First-principles data

Ti2NbTa2C5 (R3m); PBEsol; volume 10.6 Å³/atom
Hf<sub>3</sub>CN<sub>2</sub> (C2/m), C2/m-type order, 44% pairs of dissimilar atoms; AM05; density of states within about 0.4 eV of the Fermi level 0.243 states/eV per atom